First-principles data

## Sc5Si2As (Fmmm), neutral As vacancy, 32-atom cell
PBEsol results
remark: doubtful: it relaxed to a cell whose proportions differ from the given one's by over 8%
density of states within about 0.4 eV of the Fermi level: 1.238 states/eV per atom